First-principles data

NbFeB in P-62m | DFT (r2SCAN) | Vzz at the Nb nucleus: -1.49 ×10²¹ V/m² | EFG asymmetry parameter η at the Nb site: 0.44 | Nb NQCC (absolute value): 11.5 MHz | Nb NQR frequency ν_NQR (highest line): 1.89 MHz | Vzz at the Fe nucleus: -1.52 ×10²¹ V/m² | EFG asymmetry parameter η at the Fe site: 0.14
C15H14Cl2N2O2 in P-1, #2 | r²SCAN+rVV10 | average volume per atom: 10 Å3/atom
antiperovskite Ni3PdN | DFT (r2SCAN) | ε1 at 633 nm: -5.0 | imaginary part of the dielectric constant at a wavelength of 633 nm: 11
MgRh8 in I4/mmm, #139 | DFT (r2SCAN) | Fermi-level DOS projected onto Rh 4d orbitals (per eV per Rh atom): 1.43
bismuth thiophosphate in P21/c, #14 | r²SCAN+rVV10 | hole density-of-states effective mass: 5.7 m_e | hole effective density of states (Nv) at room temperature: 3.4e+20 cm^-3 | ΔE(VB1–VB2): 0.00 eV
Cs2PtTeSe in Imm2, #44 | r²SCAN+rVV10 | Vzz at the Cs nucleus: 7.77 ×10²¹ V/m² | EFG asymmetry parameter η at the Cs site: 0.79 | Cs NQCC (absolute value): 0.645 MHz | Cs NQR frequency ν_NQR (highest line): 0.129 MHz | Vzz at the Te nucleus: -36.4 ×10²¹ V/m² | EFG asymmetry parameter η at the Te site: 0.38
BaNi2Sn2 in P4/nmm | DFT (r2SCAN) | Fermi-level DOS including spin-orbit effects: 0.68 per eV per atom
C21H14NOP in P21, #4 | r²SCAN+rVV10 | effective mass of electrons: 23.00 m_e